DFT results

Q: What does SOGGA give for a (010)-oriented surface of SnCuPd4 (space group #12) (4.3 Å thick film) (remark: doubtful)?
A: The density of states within about 0.2 eV of the Fermi energy is 0.673 states/eV per atom.

Task: estimate the HSE12s result for a (110)-oriented surface of Mo2Hf2C3 (space group #12) (9.0 Å thick film).
Answer: density of states within about 0.2 eV of the Fermi energy 0.295 states/eV per atom

Q: What does r2SCAN give for a (100)-oriented surface of RuCoYGe2 (space group #119) (4.0 Å thick film)?
A: The density of states within about 0.2 eV of the Fermi energy is 0.460 states/eV per atom and the spin polarization near the Fermi level is -34.45 %.

Q: What does N12 give for a (100)-oriented surface of ordered W0.5Mo0.5 (space group #129) (11.1 Å thick film) (remark: doubtful)?
A: The density of states within about 0.2 eV of the Fermi energy is 0.780 states/eV per atom.

Q: What does PBEsol give for a (110)-oriented surface of Zr2HfCN2 (space group #139) (6.9 Å thick film)?
A: The density of states within about 0.2 eV of the Fermi energy is 0.222 states/eV per atom.

Task: estimate the HISS result for CsCl-type PdCa.
Answer: density of states within about 0.2 eV of the Fermi energy 0.297 states/eV per atom

Task: estimate the PBEsol result for AgCd2GaO4 (space group I-42m).
Answer: density of states within about 0.2 eV of the Fermi energy 0.276 states/eV per atom

Q: What does r2SCAN give for a (100)-oriented surface of GaPd2Sr2 (space group #43) (10.1 Å thick film)?
A: The density of states within about 0.2 eV of the Fermi energy is 0.662 states/eV per atom.

Q: What does BLYP give for ZnAuYLa (space group #99)?
A: The density of states within about 0.2 eV of the Fermi energy is 0.897 states/eV per atom and the mean Fermi velocity ⟨vF⟩ is 3.090 10⁵ m/s.

Task: estimate the r2SCAN+D3(BJ) result for a (11-20)-oriented surface of VB3 (space group #166) (4.4 Å thick film).
Answer: density of states within about 0.2 eV of the Fermi energy 0.317 states/eV per atom

Task: estimate the BEEF-vdW result for a (10-10)-oriented surface of Al3RuHf2 (space group #194) (13.6 Å thick film).
Answer: density of states within about 0.2 eV of the Fermi energy 0.817 states/eV per atom

Q: What does PBEsol give for a (001)-oriented surface of PtSrGe (space group #198) (9.9 Å thick film)?
A: The density of states within about 0.2 eV of the Fermi energy is 0.537 states/eV per atom.

Task: estimate the rev-vdW-DF2 result for a (001)-oriented surface of Pd2PtLa2 (space group #71) (8.0 Å thick film).
Answer: density of states within about 0.2 eV of the Fermi energy 0.778 states/eV per atom

Task: estimate the BEEF-vdW result for a (110)-oriented surface of Sn4AgSe5 (space group #87) (19.6 Å thick film).
Answer: density of states within about 0.2 eV of the Fermi energy 0.344 states/eV per atom

Task: estimate the HSE03 result for a (100)-oriented surface of NiCoRu (space group #107) (10.2 Å thick film).
Answer: density of states within about 0.2 eV of the Fermi energy 0.407 states/eV per atom, spin polarization near the Fermi level -32.15 % and maximum atom-resolved spin moment 2.322 μ_B

Q: What does r2SCAN give for a (11-20)-oriented surface of ZrHfCSb (space group #164) (8.5 Å thick film)?
A: The density of states within about 0.2 eV of the Fermi energy is 0.380 states/eV per atom.

Q: What does PBEsol give for ZrHfCSi (space group #123)?
A: The density of states within about 0.2 eV of the Fermi energy is 0.189 states/eV per atom, the mean Fermi velocity ⟨vF⟩ is 4.106 10⁵ m/s, the shear modulus (VRH average) is 94.64 GPa, the modulus of elasticity (Hill average) is 237.4 GPa, the elastic modulus C11 is 287.0 GPa and the elastic modulus C12 is 140.5 GPa.

Q: What does optB86b-vdW give for a (100)-oriented surface of Rh2Ti (space group #62) (10.5 Å thick film)?
A: The density of states within about 0.2 eV of the Fermi energy is 0.801 states/eV per atom.

Task: estimate the r2SCAN+D3(BJ) result for a (100)-oriented surface of Mg5Sb (space group #65) (4.4 Å thick film).
Answer: density of states within about 0.2 eV of the Fermi energy 0.508 states/eV per atom

Task: estimate the vdW-DF2 result for GaTi6C (space group #148).
Answer: density of states within about 0.2 eV of the Fermi energy 1.085 states/eV per atom

Task: estimate the PBEsol result for a (001)-oriented surface of rock-salt UAs (17.1 Å thick film).
Answer: density of states within about 0.2 eV of the Fermi energy 2.898 states/eV per atom, spin polarization near the Fermi level 75.92 % and maximum atom-resolved spin moment 2.002 μ_B

Q: What does PBEsol give for Ga2Ni4Y2Sr (space group #12)?
A: The density of states within about 0.2 eV of the Fermi energy is 0.608 states/eV per atom, the shear modulus (VRH average) is 35.08 GPa, the modulus of elasticity (Hill average) is 93.30 GPa, the Voigt-Reuss-Hill Poisson ratio ν_VRH is 0.330, the vL (polycrystal) is 4.602 km s⁻¹ and the isotropic aggregate VS is 2.318 km s⁻¹.

Task: estimate the AM05 result for a (11-20)-oriented surface of PdMgSrBa (space group #160) (11.4 Å thick film).
Answer: density of states within about 0.2 eV of the Fermi energy 0.562 states/eV per atom

Task: estimate the r2SCAN result for a (101)-oriented surface of SnHf2 (space group #140) (12.9 Å thick film).
Answer: density of states within about 0.2 eV of the Fermi energy 0.501 states/eV per atom

Q: What does optPBE-vdW give for a (10-10)-oriented surface of Ga3NiRu2Zr3 (space group #189) (18.4 Å thick film)?
A: The density of states within about 0.2 eV of the Fermi energy is 0.676 states/eV per atom.

Task: estimate the r2SCAN result for Hf4C2AsSe (space group #187).
Answer: density of states within about 0.2 eV of the Fermi energy 0.314 states/eV per atom

Q: What does TM give for a (0001)-oriented surface of Mg4Ca3 (space group #176) (8.2 Å thick film)?
A: The density of states within about 0.2 eV of the Fermi energy is 0.896 states/eV per atom.

Q: What does MS0 give for a (110)-oriented surface of Sc2SiSe (space group #63) (7.6 Å thick film)?
A: The density of states within about 0.2 eV of the Fermi energy is 0.752 states/eV per atom.

Q: What does v2-sregTM give for a (100)-oriented surface of Al4CuRu (space group #125) (11.9 Å thick film) (remark: doubtful)?
A: The density of states within about 0.2 eV of the Fermi energy is 0.404 states/eV per atom.

Q: What does r2SCAN give for Zn4Sc3Si2 (space group #189)?
A: The density of states within about 0.2 eV of the Fermi energy is 0.343 states/eV per atom.

Q: What does AM05 give for a (11-20)-oriented surface of NiLaSi2 (space group #166) (7.8 Å thick film)?
A: The density of states within about 0.2 eV of the Fermi energy is 0.420 states/eV per atom.

Q: What does HSE12s give for a (100)-oriented film of Au3Mn (about 8 Å thick, with silver in place of the outermost gold)?
A: The density of states within about 0.2 eV of the Fermi energy is 0.376 states/eV per atom and the maximum atom-resolved spin moment is 4.675 μ_B.